HLE16 gives a neutral tellurium vacancy defect (VTe) (site 4 of 4) in ordered PbSe0.375Te0.625 (P-4m2, #115) (32-atom cell) a net spin magnetization integrated over the cell of 0.001 μB and a maximum local spin moment of 0.000 μB.

GGA-PBEsol predicts that a manganese-on-titanium substitution (MnTi) in tetragonal lead titanium oxide (1 in 8) has a net spin magnetization integrated over the cell of 3 μB and a maximum local spin moment of 2.329 μB.